First-principles data

When Sb_i in TiSi2 (space group Cmcm, orthorhombic) is calculated with r2SCAN (remark: not checked against measurements; it pushes an atom of Si off its site), the E_sol(Sb) vs. bulk Sb is 6.31 eV.

We ran r2SCAN ΔSCF on r2SCAN+rVV10 geometries on a Cl atom (in Cl3Si; bonded to Si) of the adsorbed product of the step SiCl3* → SiCl2* + Cl* (earlier: Si2Cl6 dissociates at its bond to SiCl3; SiCl3 = trichlorosilyl) on bare α-Al2O3(0001) (coverage 0.73 per nm²) (remark: its lab check passed, but had no case like this; the product may have lower forms) and found that its Cl 2p3/2 binding energy (referenced to the vacuum level of the adsorbate-free surface, calibrated to one measured line) is 204.09 eV.

When m-HfO2 (space group P21/c) with substitutional Sc at 6.25% of cation sites and H at 3.12% of anion sites (fully relaxed, single Hf30Sc2O62H2 SQS) is calculated with r2SCAN+rVV10 (remark: not checked against measurements), the energy above the polar orthorhombic phase (Pca2_1) is -49.4 meV per formula unit.

We ran r2SCAN on r2SCAN+rVV10 geometries on intact adsorbed acetylacetone (enol) on F-covered AlN(0001) (3 F per 4 topmost Al) (coverage 1.00 × 10¹⁴ cm⁻²) (remark: the slab has an unscreened polarization field; a bond of the surface opens) and found that its vacuum-level shift upon adsorption (vs. the adsorbate-free surface) is -0.65 eV.

When Rh_i in 4H-SiC (4H polytype, charge +2, spin 1/2, about Cs symmetry, nucleus: C with 4 Si at 1.86 to 2.01 Å and 1 Rh at 2.22 Å, 2.22 Å from the atom with the most spin) is calculated with r2SCAN on HSE06 geometries, the net unpaired spin inside the atomic Voronoi polyhedron is 0.070 electrons.

When the reaction InCH3(g) → InCH3* (adsorption of a growth species) on clean AlSb(110) (1.61 nm² cell) is calculated with HSE06-D3(BJ)//r2SCAN+rVV10 (remark: not checked against measurements), the Ead (< 0 for a bound adsorbate) is -1.98 eV.

When the reaction NH2* → NH* + H* (decomposition of an adsorbed fragment; the group's H moves to a surface Ge atom that is two bonds from its site, and its N atom bonds to a surface Ge atom that is bonded to its site) at neighbouring atoms of two dimers in one row (Ge-NH2 and Ge-H) on otherwise clean germanium (001)-(2×1) surface (2.56 nm² slab cell) is calculated with r2SCAN+rVV10 (remark: not checked against measurements), the reaction energy to the product, at the best site found is 0.28 eV.

When one P atom captured by the Ti monovacancy in TiC (space group Fm-3m, cubic) (P coordinated to 4 C, host C in off-lattice positions) is calculated with r2SCAN, the lowest of the three local vibrational mode energies of P (host atoms fixed) is 56 meV, the energy quantum of the second-highest of the three localised phosphorus vibrations with the host held fixed is 59 meV and the highest of the three localised-mode energies of phosphorus (frozen host) is 69 meV.

We ran HSE06+D3(BJ)//r2SCAN+rVV10 on the Mg adatom on single-layer 1T-HfS2 (before reaction with the surface) (remark: the same calculation in r2SCAN+rVV10 missed its lab check; the program warned about an electronic state) and found that its binding energy relative to the free atom (positive = bound) is 1.28 eV.

We ran harmonic transition-state theory on optB88-vdW//rev-vdW-DF2 on SiH2I2(ads) → SiHI2(ads) + H(ads) on Si-terminated PtSi(011), axes b < a < c, at an Pt precoverage of 17.7 nm⁻² (simulation cell of 1.58 nm² in the surface plane) (remark: the same calculation in rev-vdW-DF2 missed its lab check on clean surfaces' barriers; an adsorbed state may be short-lived; it may split as it lands; the saddle is mainly another motion than the bond's breaking) and found that its 200 °C forward rate constant, log10(k/s⁻¹) is 12.1, its 300 °C forward rate constant, log10(k/s⁻¹) is 12.2 and its 400 °C forward rate constant, log10(k/s⁻¹) is 12.2.

When S on O's site in wurtzite ZnO (space group P63mc) (charge +1, spin 1/2, about C1 symmetry, nucleus: O with 4 Zn at 1.94 to 1.99 Å, 3.28 Å from the atom with the most spin) is calculated with PBEsol on HSE06 geometries (remark: this charge is never the stable one; not fully relaxed; probably depends on the cell's size; sensitive to the k-mesh; the sign means little, as η is near 1), the e²qQ/h for ¹⁷O is 0.95 MHz.

We ran RPBE at r2SCAN's lattice on the Vac_O–Si_Y pair in bixbyite Y2O3 (charge +2, C1 symmetry, local vibrational mode: the 2nd highest of 4) (remark: its lab check passed, but had no case like this) and found that its harm. freq. is 761 1/cm.

We ran r2SCAN+rVV10 with HSE06 band edges on Be on Bi's site in rhombohedral Bi2Te3 (space group R-3m) (in the growth that favours it most, with chemical potentials relative to the elements of -0.92 eV for Be and -0.67 eV for Bi) (remark: not checked against measurements) and found that its defect formation energy at the valence band maximum (q = +1) is 1.57 eV, its defect formation energy at the valence band maximum (q = -1) is 1.27 eV and its defect formation energy with EF halfway between the VBM and CBM is 0.85 eV.

When the H_i–O_N pair in wurtzite GaN (μ_tot(q = +1) = 1 μB, μ_tot(q = 0) = 0 μB, q = 0 in a metastable atomic configuration) is calculated with HSE06 (remark: one charge is never the lowest (negative U); the pair isn't bound at some charges; such values missed their lab check), the E_rel (q = +1, from the q = 0 geometry) is 1.00 eV, the HR factor, q = +1, starting at the q = 0 geometry is 23, the effective phonon energy at charge +1, +1/0 configuration coordinate is 39 meV, the E_rel (q = 0, from the q = +1 geometry) is 0.59 eV, the HR factor, q = 0, starting at the q = +1 geometry is 16 and the effective phonon energy at charge 0, +1/0 configuration coordinate is 31 meV.

We ran r2SCAN+rVV10 on a bilayer of PtSSe (S-Pt-Se from the bottom) on SnS2 in AbC AcB stacking (sites lettered from the bottom, anions in capitals, strained to a common lattice) (remark: not checked against measurements) and found that its calculated electronic band gap is 1.29 eV.

When Rh_Ce in ceria (CeO2) is calculated with HSE06, the closest rhodium–oxygen distance, charge state +7 is 1.87 Å, the displacement of Rh from the lattice site in charge state +7 is 0.61 Å, the closest rhodium–oxygen distance, charge state +6 is 1.89 Å, the displacement of Rh from the lattice site in charge state +6 is 0.56 Å, the closest rhodium–oxygen distance, charge state +5 is 1.92 Å and the displacement of Rh from the lattice site in charge state +5 is 0.48 Å.

When the Mn-C pair (Mn on Ir's site and interstitial C) in Ir (space group Fm-3m) (108-site supercell, 2.05 Å apart, sharing 4 host neighbours, C beside 5 Ir) is calculated with PBEsol on rescaled r2SCAN geometries (remark: not checked against measurements; the functionals find different magnetic states), the binding energy of the complex (positive if association is favoured) is 0.380 eV.

When Fe_Zr in monoclinic ZrO2 (space group P21/c, monoclinic) (N↑ − N↓ equivalent to 5 μB at q = +1 and 4 μB at q = 0) is calculated with r2SCAN (remark: the spin is unsure; the host also self-traps holes; such energies were too low in their lab check), the vertical absorption energy for exciting a valence band electron to the defect at charge +1 is 1.06 eV.

We ran TASK on r2SCAN+rVV10 geometries on 2H-MoSe2 (P63/mmc) doped on the Se site to S/(S + Se) = 6.25% (2.0×10²¹ cm⁻³) (non-SOC calculation, bulk layered phase, ordered array of charge-neutral dopants, undoped lattice constants from r2SCAN+rVV10) (remark: not checked against measurements) and found that its rms electron–defect scattering matrix element of the dopant multiplied by supercell volume Ω, for q = 1.10 Å⁻¹ at 0.03 eV from the conduction band edge is 5 eV Å³.

We ran HSE06 (partly with r2SCAN force constants) + T-matrix and Boltzmann transport on W_B in zinc-blende BP (charge-neutral paramagnetic centers with 1 unpaired electron, N_def = 1×10^20 cm^-3) (remark: the same calculation in r2SCAN missed its lab check; leaves out scattering by the defect's spin or reorientation; rough, as its electronic state depends on the k-points; the force constants are rough) and found that its kL (T = 200 K) is 149 W m-1 K-1, its kL (T = 400 K) is 93.9 W m-1 K-1 and its kL (T = 600 K) is 73.4 W m-1 K-1.

When Sn on Si's site next to interstitial Co in diamond cubic Si (space group Fd-3m) (charge +1, spin 1, about C2v symmetry, nucleus: Si with 4 Si at 2.36 to 2.39 Å and 1 Co at 2.70 Å, 2.7 Å from the atom with the most spin) is calculated with r2SCAN on HSE06 geometries (remark: the isotropic part lacks core polarization), the Si-29 contact hyperfine constant is -4.78 MHz and the ²⁹Si anisotropic hyperfine parameter b (with A∥ = a + 2b) is 0.95 MHz.

When the dissociation of adsorbed SiCl2F2 into adsorbed SiClF2 and adsorbed Cl on the Si-terminated (021) surface of ZrSi2 (c < a < b setting) is calculated with rev-vdW-DF2 (remark: DFT didn't follow the whole path), the dTS(Si-Cl), breaking bond is 2.08 Å, the imaginary frequency of the transition state (magnitude, rigid slab) is 76 1/cm, the Bader charge on the adsorbate in the transition state (net) is -0.31 e and the zero-point energy contribution to the forward activation barrier is -0.03 eV.

We ran ωB97M-V/SMD//B3LYP-D4 on the aqueous cleavage of the Ge-Ge bond of Ge(OGeH3)(GeH3)2-GeH3 (a cluster model of germanium under its native oxide) by water (microsolvated by 3 additional waters, in pure water, associative channel) (remark: this method missed its lab check; in ωB97M-V/SMD it lies below a neighboring minimum, so is no barrier from that side) and found that its first transition-state free energy with respect to infinitely separated reactants (germanium–oxygen bond formation and hydrogen transfer, 25 °C) is 130.8 kJ/mol and its Gibbs free energy of TS3 (H transfer) relative to the separated reactants at 25 °C is 126.8 kJ/mol.

When the reaction In* + F* + Htfac(g) → In(tfac)* + HF(g) (tfac = trifluoroacetylacetonate) at a top In atom (originally bonded to 3 O and 3 F) on In2O3(111) (bixbyite, Ia-3, fluorinated surface, 3.4 F/nm²) (lateral cell area of 1.78 nm²) is calculated with ωB97M-V//r2SCAN+rVV10 (remark: not checked against measurements; a state may be metastable), the ligand uptake energy (negative = exothermic) is -0.35 eV.